Calculated properties

GeH3Cl (Cmc2_1, No. 36)
functional: GW (G0W0 from HSE06)
calculated energy band gap: 8.24 eV

Ga6PAs5 (P3m1, No. 156)
functional: HSE03
calculated energy band gap: 1.28 eV